Simulation summary

Ti on the Si sublattice at the Σ5 (210)[001] symmetric tilt GB of NiSi₂ with the fluorite structure, Γ = 1/1.30 atoms/nm² / r2SCAN (remark: not checked against measurements; the solute relaxes over 1 Å off that site) / minimum segregation energy over all sites, relative to a substitutional site in bulk NiSi₂ (negative if bound) -0.72 eV